Computed values

Ta3NbAsP3 [Cm] / SOGGA / energy of mixing from Nb4AsP3 and Ta4AsP3 in the Cm structure: 0.362 meV/atom
CaBi2ZrO6 [R-3, No. 148] / optB88-vdW / electron effective mass: 0.59 m_e
TiNbMoZn [P4mm], -2% uniaxial strain along [001] / PBEsol / density of states within about 0.2 eV of the Fermi level: 0.803 states/eV per atom / mean Fermi velocity: 2.953 10⁵ m/s / energy relative to the unstrained cell: 3.237 meV/atom / uniaxial stress, positive in tension: -3.588 GPa
Nb3Ru [Fm-3m, No. 225], external pressure of 15 GPa / HISS / density of states within about 0.2 eV of the Fermi level: 0.434 states/eV per atom / mean Fermi velocity: 6.652 10⁵ m/s